Calculated properties

Hf2CuZn [Fm-3m, no. 225]; r²SCAN; free-carrier plasma frequency 3.36 eV; Fermi velocity vF (rms) 3.15 ×10⁵ m/s; ρλ 16.0 ×10⁻¹⁶ Ω m²; current spin polarization -50 %
Sc3Au4Si2 [C2/m, no. 12]; r²SCAN; average interband dielectric loss factor ε″ over the 800–2500 nm band 36
Hf2MnZn [P4/mmm, no. 123]; r²SCAN; bulk modulus B 143 GPa
Ni2CuGa [Fm-3m, no. 225]; r²SCAN; volume per atom 11.3 A^3/atom
ordered BaSn0.5Ge0.5 [Amm2, no. 38]; r²SCAN; real part ε1 of the complex permittivity for 633 nm light 10; Im(ε) at 633 nm 15
C9H6O7Sr [P-1, no. 2]; r²SCAN+rVV10; 11 component of the elastic stiffness tensor in Voigt notation 35.6 GPa; 12 component of the elastic stiffness tensor in Voigt notation 7.3 GPa; 13 component of the elastic stiffness tensor in Voigt notation 33.9 GPa; 22 component of the elastic stiffness tensor in Voigt notation 53.3 GPa; 23 component of the elastic stiffness tensor in Voigt notation 7.8 GPa; 33 component of the elastic stiffness tensor in Voigt notation 106 GPa
ordered SrIn2.5Al1.5 [P-4m2, no. 115]; r²SCAN; g(EF) 0.21 per eV per atom
CoNi3Cu2 [P-3m1, no. 164]; r²SCAN; g(EF) 0.95 per eV per atom